DFT results

[r2SCAN+rVV10] Mg3Se2S (Cc): mean Mg Bader volume = 6.6 Å3, mean Se Bader volume = 44.4 Å3, mean S Bader volume = 40.1 Å3
[r2SCAN+rVV10] SrCaSn2S4 (P2/m): mean Bader charge on strontium atoms = 1.50 e, mean Bader charge on calcium atoms = 1.51 e, mean Bader charge on tin atoms = 1.08 e, mean Bader charge on sulfur atoms = -1.29 e
[hybrid DFT (HSE06)] RbScIn2Br6 (R-3): calculated E_g = 3.63 eV
[DFT (r2SCAN)] Mg2Pd4GaSn (R-3m): electron occupation of the 5s subshell per tin atom = 1.4, occupied Sn 5s band center relative to the Fermi level = -8.29 eV, electron occupation of the 5p subshell per tin atom = 3.2, occupied Sn 5p band center relative to the Fermi level = -3.66 eV